{"compound": "D023 hafnium trialuminide", "method": "PBEsol", "lattice constant a [Å]": 3.973, "lattice constant c [Å]": 17.07, "measured": "a = 3.989, c = 17.156 Å (ZrAl3 type)"}
{"compound": "trigonal CaMn₂Sb₂", "space_group": "#164", "system": "Pb(Sb) defect, 1 out of 12", "method": "PBE", "lattice constant a [Å]": 4.444, "lattice constant c [Å]": 7.526, "mean distance from the doped site to its 4 nearest neighbours [Å]": 2.767, "change in volume per atom [%]": 0.245}
{"compound": "trigonal Ta₃NbS₇Se", "space_group": "#156", "method": "PBE+D3(BJ)", "lattice constant a [Å]": 3.319, "lattice constant c [Å]": 23.54}
{"compound": "monoclinic TeSe₅", "space_group": "#5", "system": "Sb(Se) defect (site 3 of 3), 20% Sb substitution", "method": "PBE+D3(BJ)", "lattice constant a [Å]": 6.775, "lattice constant b [Å]": 3.909, "lattice constant c [Å]": 11.42, "mean distance from the doped site to its 2 nearest neighbours [Å]": 2.812, "change in volume per atom [%]": -1.274}